[PBEsol on HSE06 geometries] cassiterite (O2Sn), O-site N next to O-site N, charge 0, spin 1, about C2h symmetry, nucleus: Sn with 5 O at 2.04 to 2.08 Å and 1 N at 2.11 Å, 2.11 Å from the atom with the most spin, mean of 4 alike (remark: the isotropic part lacks core polarization): ¹¹⁹Sn isotropic hyperfine parameter = 178 MHz, axial component b of the tin-119 hyperfine tensor (A∥ = A_iso + 2b) = 3.90 MHz